First-principles data

Formula; Space group; Functional; Frequency of the lowest Γ-point optical mode (negative values denote imaginary frequencies) [1/cm]
OTe2Y2; P-6m2; DFT-PBE; 29.32